Computed values

| crystal | space group | case | theory | remark | result | experiment |
|---|---|---|---|---|---|---|
| MnFe | - | (101)-oriented film, parent-cubic {111} orientation, thickness of about 8 Å, with replacement of the outermost manganese by palladium | GGA-PBE | doubtful: the cells may be in different spin or electronic states, so their differences needn't come from the stated change | electron work function 4.97 eV | - |
| thortveitite (Sc2Si2O7) | C2/m | (110) surface, thickness t = 10.2 Å | LDA | - | IP 7.39 eV | - |
| SnSi5 | I-4m2 | (100) surface, 5.9 Å slab, dangling bonds saturated with H | HSE06@PBE | - | conduction band minimum below the vacuum level 3.19 eV | - |
| CdZnAlGa3O8 | Cm | - | GGA-PBE | - | average volume per atom 11.1 Å³ per atom | - |
| SnNbVS6 | Cm | sheet, 2 layers | PBE+D3(BJ) | - | magnetization M 0.12 μB/atom | - |
| Ag2PdSn | Pmmn | (100) surface, thickness t = 9.3 Å | GGA-PBE | doubtful: it includes the strain energy of another functional's geometry | specific surface energy 0.54 J/m^2 | - |
| Be3LaYAs4 | P-6m2 | - | rSCAN | doubtful: the cell and its end members may not have kept one structure | mixing energy relative to Be3La2As4 and Be3Y2As4 in the P-6m2 structure 26.73 meV per atom | - |
| MoSTe | P-3m1 | two-dimensional crystal, 4 layers thick | HSE06@PBE | - | conduction band minimum below the vacuum level 4.76 eV | - |
| Na2CuInP2 | P-4m2 | (001) surface, thickness t = 21.3 Å | HSE | - | IP 2.58 eV | - |
| rhombohedral Bi | R-3m | (11-20) surface, 4.6 Å film | SevenNet-0 (machine-learned potential) | - | specific surface energy 0.17 J/m^2 | Bi (phase not stated): mean surface energy = 0.501 J/m² (509 to 518 K) |
| HfMoN2O2 | C2/m | (110) surface, thickness t = 7.5 Å | GGA-PBEsol | - | conduction band minimum below the vacuum level 4.87 eV | - |
| Hf2Mo2CN | Cmmm | (100) surface, 7.0 Å film | GGA-PBE | - | N(E) within ~0.2 eV of E_F 0.913 states/eV per atom | - |
| WSiC2 | P63mc | Bi at the Si position, 1 in every 8 substituted | GGA-PBEsol | doubtful: it includes the strain energy of another functional's geometry | ΔE_sub 3.69 eV | - |
| α-SnO | P4/nmm | sheet, 2 layers | LDA | - | IP 4.56 eV | SnO (P4/nmm): ionisation energy = 4.65 eV (film, p-type, measured in air, photoelectron spectroscopy in air) |
| tetragonal WSi2 | - | Ta at the W position, 1-in-9 doping, with -0.5% equibiaxial strain parallel to (001) | GGA-PBEsol | - | lattice parameter a 3.188 Å; c-axis length 7.874 Å; average nearest-neighbor distance at the 10-coordinate dopant site 2.619 Å; lattice volume change on a per-atom basis 0.525 % | - |
| 4H-Ge | P63/mmc | (10-10) surface, 6.9 Å film, hydrogen-capped | r2SCAN+D3(BJ) | - | conduction band minimum below the vacuum level 3.38 eV | - |